Calculated properties

formula  space group  case  method  magnetic moment [μB per atom]
CrTiCN  Pmmm  under +3% shear between [010] and [001]  DFT-r2SCAN  0.00